Task: estimate the r2SCANh result for O48PtTa16Zn7 [C2/m, #12] (spin polarization neglected).
Answer: calculated band gap 2.5 eV

Q: What does HSE give for KO4YZr [Pmc2_1, #26]?
A: The calculated band gap is 5.5 eV.

Task: estimate the r²SCAN result for Ag2AuSb [Cmcm, #63].
Answer: calculated band gap 0.0 eV

Q: What does HSE give for Ca8FeO39Ta10TiTl4 [P1, #1]?
A: The calculated band gap is 1.8 eV.

Task: estimate the r2SCAN+rVV10 result for Br7Hg2IMo3 [P-1, #2].
Answer: calculated band gap 1.8 eV

Task: estimate the r2SCAN+rVV10 result for HgSn13Se26 [R-3].
Answer: calculated band gap 0.3 eV

Q: What does G0W0 with spin-orbit coupling give for C2N2Si3Zn [P-4m2, #115]?
A: The calculated band gap is 3.3 eV.

Task: estimate the HSE result for thulium oxyorthosilicate [C2/c, #15] (remark: 4f levels left out).
Answer: calculated band gap 6.4 eV

Task: estimate the r2SCAN+rVV10 result for Bi7K8Mg8Rh [P4mm, #99].
Answer: calculated band gap 0.7 eV

Q: What does HSE give for KNdCuWO6 [P21/m] (remark: 4f levels left out)?
A: The calculated band gap is 3.8 eV.

Q: What does r²SCAN give for CoOs3Si4Y2 [P4_2/nnm, #134]?
A: The calculated band gap is 0.0 eV.

Q: What does HSE give for LiTaMoO6 [P-421m]?
A: The calculated band gap is 3.8 eV.

Q: What does HSE06 with spin-orbit coupling give for Ag2ZnSiTe4 [I-4]?
A: The calculated band gap is 1.3 eV.

Task: estimate the HSE result for BaCuO3ScSrTe [P4/nmm, #129].
Answer: calculated band gap 2.4 eV

Q: What does r²SCAN give for Co4TaZr [F-43m, #216]?
A: The calculated band gap is 0.0 eV.

Task: estimate the HSE result for In2N4NaSb [Pmn2_1, #31].
Answer: calculated band gap 1.6 eV

Q: What does HSE06 with spin-orbit coupling give for Bi3LiO8 [Immm, #71]?
A: The calculated band gap is 0.5 eV.

Task: estimate the DD-r2SCANH with spin-orbit coupling result for O6SnTi2 [P-31m, #162].
Answer: calculated band gap 3.9 eV

Q: What does r2SCAN+U give for K3MoO5 [P6_3mc, #186]?
A: The calculated band gap is 2.0 eV.

Task: estimate the HSE result for SrNdAlGeO6 [P21/m] (remark: 4f levels left out).
Answer: calculated band gap 5.4 eV

Q: What does HSE give for Al2S10Si3Sr [P4/mcc, #124]?
A: The calculated band gap is 3.9 eV.

Q: What does HSE give for O7Pr3V [P6_3, #173] (remark: 4f levels left out)?
A: The calculated band gap is 4.1 eV.

Task: estimate the HSE result for Ac5AlMg2N10Si2 [P2_1/m, #11].
Answer: calculated band gap 1.7 eV

Q: What does r²SCAN give for Ta17Ti8W7 [Fm-3m, #225]?
A: The calculated band gap is 0.0 eV.